| compound | symmetry | functional | result |
|---|---|---|---|
| Sn4C5 | #87 | SCAN | density of states within about 0.2 eV of the Fermi level 0.615 states/eV per atom |
| Fe2GaB2 | Cmmm | MACE-MPA-0 (machine-learned potential) | shear modulus (Hill average) 101.7 GPa; Young's modulus (Hill average) 256.8 GPa; Poisson's ratio (Hill average) 0.263; longitudinal speed of sound in a polycrystal 6.487 km/s; transverse speed of sound in a polycrystal 3.680 km/s; elastic Debye temperature 586.1 K |
| ZrIrAgAl | F-43m | DFT (LDA) | volume 16.2 Å³/atom |
| ordered Cu3Al0.5Ga0.5 | #187 | r2SCAN+SOC | formation energy -0.15 eV/atom |